DFT results

Bi2O(SO4)2 (P-1), neutral O vacancy, site 2i at 0.11 0.89 0.07, O-rich
functional: DFT-r2SCAN
unrelaxed defect formation energy: 2.91 eV
change in total magnetization: 0.0 μB

BRbSe<sub>3</sub> (No. 14), N at the Se position, site 4e at 0.04 0.69 0.86
functional: r²SCAN+rVV10 with HSE06 band edges
number of unpaired electrons in the 0 charge state: 1
number of unpaired electrons in the -1 charge state: 0.00